Simulation summary

According to MGGAC, KY2NbO6 (C2/m, monoclinic) (remark: doubtful) has a mh* (harmonic average over directions) of 1.934 m_e.
According to DFT-PBEsol, MgZrN2 (I41/amd, tetragonal) (remark: without LO-TO splitting) has a highest Γ-point phonon frequency of 543 cm^-1.
At the DFT-r2SCAN level, GaAl2N3 (I-4m2, tetragonal) (+1.6% uniaxial strain along [100]) shows a volume of 11 A^3/atom.
At the SevenNet-0 (machine-learned potential) level, AlGa2SbO7 (Cm, monoclinic) shows a formation energy per atom of -1.8 eV/atom.
At the DFT-PBEsol level, SrGeCl (R-3m) shows an elastic stiffness c44 of 8.05 GPa, a ν (Hill average) of 0.250, a polycrystalline P-wave velocity of 2.848 km s⁻¹, a transverse elastic wave velocity in the polycrystal of 1.644 km s⁻¹ and a θD from the mean sound velocity of 179.4 K.
At the DFT-r2SCAN level, HfCuSn (P63mc) (-1% uniaxial strain along [1-100]) shows a calculated band gap of 0.0 eV.
At the DFT-PBEsol level, Zr2InAl (P4/mmm, tetragonal) (-0.5% biaxial strain in the (100) plane) shows a density of electronic states g(E) within roughly 0.2 eV on either side of the Fermi level of 0.689 states/eV per atom, a mean Fermi velocity ⟨vF⟩ of 3.997 10⁵ m/s, a strain energy of 0.549 meV per atom and an average of the two in-plane principal stresses (tension taken as positive) of -0.944 GPa.
According to optB88-vdW, Zn2PtAg (Pmmm, orthorhombic) has a density of electronic states g(E) within roughly 0.2 eV on either side of the Fermi level of 0.309 states/eV per atom and a mean Fermi velocity ⟨vF⟩ of 9.554 10⁵ m/s.
At the MACE-MPA-0 (machine-learned potential) level, Mg2HfGe3O10 (Cm, monoclinic) shows a Hill-averaged shear modulus GH of 67.64 GPa, an E_VRH of 175.7 GPa, a highest Gamma-point phonon wavenumber of the calculated cell of 774.0 cm^-1, an energy of mixing ΔE_mix (reference states: MgGe2O5 and MgHf2O5, both in space group Cmcm) of 31.93 meV per atom, a ν (Hill average) of 0.299 and a polycrystalline P-wave velocity of 6.627 km s⁻¹.
According to DFT (LDA), Co3NiRu4 (Im-3m, cubic) has a formation energy per atom of 0.3 eV/atom.
At the HSEsol level, MgRh2In (Fm-3m, cubic) shows a volume of 15 A^3/atom.
At the DFT-PBEsol level, SrCaMgAsP (Cmc21, orthorhombic) shows a volume of 25 A^3/atom.